Simulation summary

The point defect In(Zn) in zinc-blende ZnTe (1E20 defects/cc, defect charge +1, free-carrier scattering off) was studied in r2SCAN + T-matrix and Boltzmann transport (remark: this method missed its lab check on dopants that give free carriers; the defect's scattering is probably a little low; the change in the bonds probably reaches beyond the atoms calculated), where its mean phonon-defect scattering rate from the force-constant change alone (0.5 THz) equals 0.014 ns⁻¹, its mean phonon-defect scattering rate from the force-constant change alone (1 THz) equals 0.39 ns⁻¹, its mean phonon-defect scattering rate from the force-constant change alone (1.5 THz) equals 6.8 ns⁻¹ and its mean phonon-defect scattering rate from the force-constant change alone (2 THz) equals 8.0 ns⁻¹. The F(i)–Zr(Si) center in quartz (silicon(IV) oxide) in P3_221, #154 (charge 0, spin 1/2, about C1 symmetry, nucleus: O with 1 Si at 1.67 Å and 1 Zr at 2.16 Å, with the most spin) was studied in DFT-HSE06, where its net p spin on the atom (in its PAW sphere) equals 0.626 electrons. Within LAK on r2SCAN geometries, an O atom (neighbours Ga at 1.90 Å (which has 4 O), Zn at 2.06 Å (4 O), In at 2.10 Å (6 O), In at 2.45 Å (6 O); 3.74 Å from the defect) at interstitial H (charge -1; as H on metal; nearest metals Zn at 1.7 Å, In at 1.8 Å, In at 2.8 Å, In at 2.8 Å and Ga at 3.4 Å) in non-crystalline In–Ga–Zn oxide with [In]:[Ga]:[Zn] = 3:1:2 (remark: such values missed their lab check; a learned potential made the glass; usually not the lowest form at this charge) is found to have a quadrupole coupling C_Q of ¹⁷O of 3.18 MHz and a field-gradient asymmetry η of 0.38. the gas-phase formation of Ru(C2H5)Cl(CO)3 and Zn(C2H5)Cl from RuCl2(CO)3 and Zn(C2H5)2 via ligand exchange was studied in collision theory for hard spheres 5 Å across (remark: not checked against measurements; no saddle was found, and the real rate may be far lower), where its log10 of an upper bound on the rate constant in cm³ molecule⁻¹ s⁻¹ (100 °C, high-pressure limit) equals -9.6, its log10 of an upper bound on the rate constant in cm³ molecule⁻¹ s⁻¹ (200 °C, high-pressure limit) equals -9.6, its log10 of an upper bound on the rate constant in cm³ molecule⁻¹ s⁻¹ (300 °C, high-pressure limit) equals -9.5 and its log10 of an upper bound on the rate constant in cm³ molecule⁻¹ s⁻¹ (400 °C, high-pressure limit) equals -9.5. Within rev-vdW-DF2, the TS for inward diffusion of N into the stepped Mo(321) surface (5.4 at./nm² of adsorbed N (3 per simulation cell), path linking the weakest-bound atom's most stable surface and subsurface (to 2.15 Å depth) sites, others as surface spectators) (remark: a whole plane shifted sideways, so it may depend on the slab's size; the highest saddle may be that of a move along the surface; the saddle leads to a state with another adatom moved) is found to have a height of N above the clean surface's top atoms of -0.37 Å, a distance from N to the nearest Mo of 1.92 Å, a distance from N to the nearest other N of the layer of 3.32 Å and a Bader charge of N of -1.23 e. An ordered monolayer of the phosphonic acid C11H26NO3P (R-PO(OH)2 → RPO3H* + ½ H2, R = 11-aminoundecyl) on (111) face of bare gold (4.58 × 10¹⁴ molecules/cm², 1 per cell) was studied in optB88-vdW on rev-vdW-DF2 geometries (remark: this kind of calculation missed its lab check; such changes were mostly too negative; noisy by about 0.05 eV; without the herringbone reconstruction), where its change in work function on coating equals -1.09 eV. Within DFT-r2SCAN, an O atom (bonded to 1 In, 1 Ga and 2 Zn; 3.27 Å from the defect) at an O vacancy (charge +2; the missing O was bonded to 1 In, 1 Ga and 1 Zn; nearest metals In at 2.3 Å, Zn at 2.7 Å, Zn at 2.7 Å, Ga at 3.2 Å and Ga at 3.4 Å) in non-crystalline In–Ga–Zn oxide with [In]:[Ga]:[Zn] = 4:2:3 (remark: not checked against measurements; a learned potential made the glass; includes a lasting rearrangement of the glass; without the cell's charged background, about 0.2 eV higher per unit of positive charge; with the core hole its sign may differ) is found to have an initial-state O 1s binding-energy shift (relative to its element's mean in the defect-free film) of 0.26 eV and an initial-state O 1s binding-energy shift (relative to the same atom without the defect) of -0.10 eV. The point defect Y(La) in hexagonal lanthanum sesquioxide in P-3m1, #164 (charge -1, spin 1/2, about Cs symmetry, nucleus: La with 7 O at 2.31 to 2.76 Å, 3.95 Å from the atom with the most spin, mean of 2 alike) was studied in r2SCAN on HSE06 geometries (remark: the defect's images may have set the spin's place), where its net spin on the atom (in its Voronoi cell) equals 0.008 electrons. An isolated 0.75 nm thick (101) slab of copper dialuminide (CuAl2) in I4/mcm, #140 (conduction along [010] at 300 K, slab of 12 atomic layers cleaved to leave Al 0.34 Å above the underlying Cu plane on each face, ordered array of 4.3 O adatoms per nm² on the upper face) was studied in PBEsol on rescaled r2SCAN geometries (remark: not checked against measurements), where its ballistic conductance per width equals 4.38 G₀/nm, its ballistic conductance per cross-sectional area equals 0.452 ×10¹⁵ S/m², its ratio to the bulk's ballistic conductance per area equals 0.474, its ratio to the bulk's conductivity (at the same constant relaxation time) equals 0.272 and its ratio to the clean film's ballistic conductance (along the same crystal direction) equals 0.657. A C atom (bonded to 2 C and N) of intact adsorbed aniline on fluorinated wurtzite ZnO(10-10) with 11.9 F per nm² (adsorbed at an areal density of 0.75/nm²) was studied in r2SCAN ΔSCF on r2SCAN+rVV10 geometries (remark: not checked against measurements; the surface is metastable, as it has a lower form; a bond of the surface opens), where its core-level C 1s binding-energy shift (relative to C bonded to N and 2 C in gaseous aniline) equals 0.87 eV, its initial-state part of the C 1s shift (relative to C bonded to N and 2 C in gaseous aniline) equals 1.85 eV and its final-state (screening) part of the C 1s shift (relative to C bonded to N and 2 C in gaseous aniline) equals -0.98 eV. An isolated 1.25 nm thick (101) slab of iridium monosilicide (IrSi) in Pnma, #62 (atomic layers: 18, termination: Ir on Si (both faces), unrelaxed first interlayer spacing: 0.21 Å, temperature: 300 K, current direction: [10-1]) was studied in PBEsol on rescaled r2SCAN geometries (remark: not checked against measurements; functionals differ widely on its moments), where its ballistic conductance per width (Fermi level shifted by -0.2 eV) equals 5.86 G₀/nm, its ballistic conductance per width (Fermi level shifted by -0.1 eV) equals 4.94 G₀/nm, its ballistic conductance per width (Fermi level shifted by +0.1 eV) equals 3.36 G₀/nm and its ballistic conductance per width (Fermi level shifted by +0.2 eV) equals 3.42 G₀/nm. Within DD-r2SCAN, interstitial Ta in α-Al2O3 in R-3c (net spin 2 μB at charge -1 and 1 μB at charge -2, in a metastable form at charge -2) (remark: one charge is never the lowest (negative U); the spin is unsure) is found to have a mass-weighted displacement ΔQ between the charge states (-1/-2) of 1.67 amu^½ Å and a largest displacement of an atom between the charge states (-1/-2) of 0.13 Å. Within DFT-PBEsol, manganese volume diffusion in crystalline fcc iridium (remark: the same calculation in r2SCAN missed its lab check) is found to have an activation energy including any defect formation of 4.54 eV. Within LDA on r2SCAN+rVV10 geometries, a slab model of the orthorhombic Pca21 ZrO2 (001) surface (free-standing, 6 cation layers) (Ps ∥ c, 1×2, 2 OH⁻ added on the face the polarization points toward and 2 H⁺ on the opposite face, 1 Ta for Zr with 1 N for O per 53 Å² cell, dopants in the first cation layer at the face the polarization points toward) (remark: the same calculation in r2SCAN+rVV10 missed its lab check; includes a lasting rearrangement of the host) is found to have a segregation energy from the film's middle (negative if favorable) of -1.083 eV per Ta. Within DFT-PBEsol, the band of the symmetric Mo-O stretch of O bonded to two Hf and Mo (one mode per cell) at the reacting site after the step O-H* + O-MoO2Cl* → (O)2MoO2* + HCl (earlier: MoO2Cl2 binds at O-H and loses Cl as HCl) on hydroxylated monoclinic HfO2(001), with 7.6 bridging OH per nm² (1.1 nm² cell) (remark: not checked against measurements; the product may have lower forms; rough, from few k-points) is found to have an infrared intensity (per cell, summed over both in-plane directions) of 450 km/mol. N2 on Al-terminated Ni2Al3(10-11) was studied in rev-vdW-DF2, where its shortest bond from adsorbate N to surface Al equals 1.85 Å and its N-N bond length within the adsorbate equals 1.41 Å. an isolated Cu adatom on 2 ML of pseudomorphic Al on Ru(0001) was studied in transition-state theory on PBEsol with r2SCAN+rVV10's prefactor (remark: not checked against measurements; the adatom is metastable, as it's lower once it enters or rearranges the surface; the added element's arrangement is assumed; the prefactor is assumed, and may be tenfold off; only a scale, as the barrier is under 3 kT), where its rate per path of exchange with a surface atom (25 °C) equals 2.4e+12 s⁻¹, its rate per path of exchange with a surface atom (100 °C) equals 2.4e+12 s⁻¹, its rate per path of exchange with a surface atom (250 °C) equals 2.5e+12 s⁻¹ and its rate per path of exchange with a surface atom (400 °C) equals 2.5e+12 s⁻¹. Within r2SCAN ΔSCF, Al on Ga's site next to interstitial Be in wurtzite GaN in P63mc (charge +2, atom: N with 1 Be at 1.67 Å, 1 Al at 1.95 Å and 3 Ga at 2.05 to 2.12 Å, 1.7 Å from the defect) (remark: such values missed their lab check) is found to have a core-level N 1s binding-energy shift (relative to the perfect crystal) of 1.36 eV, an initial-state part of the N 1s shift (relative to the perfect crystal) of 1.30 eV and a final-state (screening) part of the N 1s shift (relative to the perfect crystal) of 0.06 eV. Within HSE06+rVV10 on r2SCAN+rVV10 geometries, lone Ca adatom on a suspended 1H-MoS2 sheet, one layer thick, where the three S columns around one ring are vacant (remark: the same calculation in r2SCAN+rVV10 missed its lab check) is found to have an energy relative to the free atom (at the transition state for passing through) of -1.57 eV and an energy relative to an adatom on the pristine sheet (at the transition state for passing through) of -0.03 eV. Within ωB97M-V/SMD//B3LYP-D4, the second intermediate in the aqueous oxidation of the Si-C bond of Si(OH)F2-CH2SiH3 (a cluster model of SiC or SiCO) by H2O2 with F⁻ (3 further explicit waters, etchant at 1 mol/L, its parts already together, multistep oxidation; at this point: adduct) is found to have a Si-C Wiberg bond order (bond to the leaving group) of 0.69, an intrinsic atomic orbital charge on the central Si of 1.83 e and an intrinsic atomic orbital charge on the leaving C of -1.10 e. the dissociation of adsorbed SiH2N(CH3)2 into adsorbed SiHN(CH3)2 and H on the Si/Ti-terminated Ti5Si3(0001) surface was studied in RPBE//rev-vdW-DF2 (remark: the program warned about an electronic state), where its activation barrier from the adsorbed reactant equals 0.56 eV. the gas-phase oxidative addition Rh(MeCp) + CH3CH2I → Rh(C2H5)(MeCp)I was studied in PBE0-D3(BJ)//ωB97X-D3(BJ) (remark: the same calculation in ωB97M-V missed its lab check on activation energies; backside and radical paths weren't searched), where its activation enthalpy at 298 K (from separated reactants, triplet path) equals -65.8 kJ/mol. Within r2SCAN+rVV10, the reaction AlMe2* → AlMe* + Me* (further dissociation; following AlMe3 → AlMe2* + Me*; the grafted Al is bonded to four Ta of the surface) on adsorbate-free Ta(110) (1.23 nm² supercell) is found to have a Al-C distance at the transition state (a bond that the reaction breaks) of 2.58 Å and a lower bound on the transition state's imaginary frequency of 147 cm-1. The W(In)–Mg(Zn) center in indium gallium zinc oxide (InGaZnO4) in P2/m, #10 (Ga and Zn ordered in rows, charge +2, spin 1/2, on the In site with 6 O at a mean 2.19 Å, about C1 symmetry, nucleus: Zn with 4 O at 1.96 to 2.06 Å, 3.57 Å from the atom with the most spin) was studied in DD-PBE0 on HSE06 geometries (remark: sensitive to the k-mesh), where its quadrupole coupling eQVzz/h of ⁶⁷Zn equals 10.0 MHz and its net spin on the atom (in its Voronoi cell) equals 0.002 electrons. Within rev-vdW-DF2, a single W adatom on bare CoSi2(111), ending in a Si-Co-Si trilayer (remark: the same calculation in r2SCAN+rVV10 missed its lab check on metal adatoms) is found to have an adsorption energy from the free atom (negative if bound) of -7.817 eV. Within harmonic transition-state theory on optB88-vdW//rev-vdW-DF2, Cu(CF2C(O)CHC(CF3)O)(ads) → Cu(ads) + CF2C(O)CHC(CF3)O(ads) on η2-CuAl(001) (mixed Al/Cu termination, cell axes ordered b < c < a) (remark: the same calculation in rev-vdW-DF2 missed its lab check on barriers; DFT didn't follow the whole path) is found to have a log10 of the forward rate constant in s⁻¹ (200 °C) of 7.6, a log10 of the forward rate constant in s⁻¹ (300 °C) of 8.5, a log10 of the forward rate constant in s⁻¹ (400 °C) of 9.2 and a log10 of the backward rate constant in s⁻¹ (300 °C, per site at unit coverages) of 6.0. Within PBEsol ΔSCF on r2SCAN geometries, the Ti(Hf)–F(O) center in hafnium(IV) silicate (HfSiO4) in I4_1/amd, #141 (charge +1, atom: Hf with 7 O at 2.04 to 2.33 Å and 1 F at 2.22 Å, 2.2 Å from the defect) (remark: such values missed their lab check, which had only other elements; the frozen core may make Hf's shifts 10 to 20% too large) is found to have a core-level Hf 4f binding-energy shift (relative to the perfect crystal) of 0.53 eV. Within RPBE on r2SCAN geometries, Co impurity in OsAl in Pm-3m, #221 (rich limits from the elemental reference phases or the onset of spontaneous vacancy formation, neglecting secondary compound phases) (remark: the same calculation in r2SCAN missed its lab check; this route is in doubt) is found to have an equilibrium activation energy of diffusion by Os vacancies, from its most stable site (Os-rich) of 3.93 eV, an equilibrium activation energy of diffusion by Al vacancies, from its most stable site (Os-rich) of 6.60 eV, an equilibrium activation energy of diffusion by Os vacancies, from its most stable site (Al-rich) of 3.21 eV and an equilibrium activation energy of diffusion by Al vacancies, from its most stable site (Al-rich) of 8.77 eV. Within transition-state theory on PBEsol, one adsorbed iridium atom at a step with a triangular microfacet (B type) on the (111) surface of palladium (remark: the same calculation in r2SCAN+rVV10 missed its lab check on barriers; the adatom is metastable, as it's lower once it enters or rearranges the surface; the prefactor is assumed, and may be tenfold off; only a scale, as the barrier is under 3 kT) is found to have a rate per path of descending the step by exchange (25 °C) of 9.5e+11 s⁻¹, a rate per path of descending the step by exchange (100 °C) of 1.1e+12 s⁻¹, a rate per path of descending the step by exchange (250 °C) of 1.3e+12 s⁻¹ and a rate per path of descending the step by exchange (400 °C) of 1.5e+12 s⁻¹. The etch reaction 1/2 Y2O3(s) + 3 CH3COOH(g) → Y(CH3COO)3(g) + 1.5 H2O(g) of bulk solid phase of Y2O3 in Ia-3 was studied in rev-vdW-DF2//r2SCAN+rVV10 (remark: only r2SCAN+rVV10 has a lab check's verdict), where its overall reaction energy per atom removed equals 0.34 eV. Within ωB97M-V/SMD//B3LYP-D4, the aqueous cleavage of the Sn-O bond of Sn(CH3)(OH)2-OSn(OH)2CH3 (a cluster model of a tin-oxo resist) by oxalic acid (3 further explicit waters, etchant at 1 mol/L, a path on which the metal first binds the new group) (remark: this method missed its lab check; includes the metal's uptake of water; the metal may hold too few waters; forms with a further bridge, which can be much lower, were left out) is found to have an electronic energy of the reactant complex relative to the separated reactants of -119.6 kJ/mol, an electronic energy of the first transition state relative to the separated reactants (Sn-O forms) of -94.7 kJ/mol, an electronic energy of the first intermediate relative to the separated reactants (with the bond whole and a new group other than water on the metal) of -122.4 kJ/mol, an electronic energy of the second intermediate relative to the separated reactants (with the bond whole and a new group other than water on the metal) of -163.2 kJ/mol, an electronic energy of the third transition state relative to the separated reactants (Sn-O breaks) of -127.5 kJ/mol and an electronic energy of the product complex relative to the separated reactants of -149.7 kJ/mol. Within harmonic transition-state theory on rev-vdW-DF2, the reaction Co(tmeda)Cl* + Al(C2H5)3Cl* → Co(tmeda)(C2H5)Cl* + Al(C2H5)2Cl* on Al/Co-terminated CoAl(110) (tmeda: tetramethylethylenediamine) (remark: this method missed its lab check on barriers; the program warned about an electronic state; only an estimate, as no saddle converged) is found to have a log10 of the forward rate constant in s⁻¹ (200 °C, per site at unit coverages) of -10.5, a log10 of the forward rate constant in s⁻¹ (300 °C, per site at unit coverages) of -6.4, a log10 of the forward rate constant in s⁻¹ (400 °C, per site at unit coverages) of -3.5 and a log10 of the backward rate constant in s⁻¹ (300 °C, per site at unit coverages) of -5.1.